Computed values

CoNiGe (#194) by DFT-PBEsol => density 9.349 g/cm³, mean distance to the nearest neighbour 2.353 Å, lattice constant a 3.966 Å, lattice constant c 4.961 Å, mean distance from the Ni site to its 14 nearest neighbours 2.587 Å
Al$_5$Ru$_3$Ti (#44) by DFT-r2SCAN => density 5.364 g/cm³, mean distance to the nearest neighbour 2.509 Å, lattice constant a 4.192 Å, lattice constant b 12.24 Å, lattice constant c 5.866 Å, mean distance from the Ru site to its 8 nearest neighbours 2.535 Å
TaBa$_2$GeO$_6$ (#123) by DFT-r2SCAN => density 7.598 g/cm³, mean distance to the nearest neighbour 2.165 Å, lattice constant a 4.047 Å, lattice constant c 8.329 Å, mean distance from the Ge site to its 6 nearest neighbours 2.081 Å
BaCo2H6 (P6/mmm) by DFT-r2SCAN => density 4.903 g/cm³, mean distance to the nearest neighbour 1.760 Å, lattice constant a 4.527 Å, lattice constant c 4.985 Å, mean distance from the H site to its 2 nearest neighbours 1.641 Å
Hf2ZrGeO8 (P-42m) by DFT-r2SCAN => density 8.439 g/cm³, mean distance to the nearest neighbour 1.952 Å, lattice constant a 5.029 Å, lattice constant c 5.048 Å, mean distance from the Ge site to its 4 nearest neighbours 1.786 Å
HfRbBr$_3$ (#194) by DFT-PBEsol => density 5.547 g/cm³, mean distance to the nearest neighbour 2.907 Å, lattice constant a 7.856 Å, mean distance from the Hf site to its 8 nearest neighbours 2.762 Å
ordered Ti$_{1.5}$Zr$_{0.5}$BiP (#187), P3m1 order with 23% unlike pairs by DFT-r2SCAN => density 7.570 g/cm³, mean distance to the nearest neighbour 2.596 Å
C$_{16}$H$_{16}$N$_2$Te$_4$ (#2) by r2SCAN+D3(BJ) => density 2.644 g/cm³, mean distance to the nearest neighbour 1.238 Å, lattice constant a 7.166 Å, lattice constant b 7.794 Å, lattice constant c 9.647 Å, mean distance from the Te site to its first shell of neighbours 2.083 Å
ordered Mg$_{0.5}$Zn$_{0.5}$LaIn (#67) by DFT-r2SCAN => density 5.942 g/cm³, mean distance to the nearest neighbour 3.046 Å, lattice constant a 6.447 Å, lattice constant b 16.11 Å, lattice constant c 6.425 Å
Ga$_2$Ge$_2$Te$_7$ (#12) by DFT-PBEsol => density 4.933 g/cm³, mean distance to the nearest neighbour 2.655 Å, lattice constant a 7.978 Å, lattice constant b 14.03 Å, lattice constant c 7.167 Å, β of the conventional cell 98.77 °
AuSn2Sb3 (Cm), Cm order by DFT-r2SCAN => density 6.533 g/cm³, mean distance to the nearest neighbour 2.750 Å, lattice constant a 7.948 Å, lattice constant b 13.77 Å, lattice constant c 7.888 Å, β of the conventional cell 109.7 °
PtWS$_3$Se (#156) by r2SCAN+rVV10 => density 7.898 g/cm³, mean distance to the nearest neighbour 2.422 Å, lattice constant a 3.435 Å, lattice constant c 11.40 Å, mean distance from the W site to its 6 nearest neighbours 2.499 Å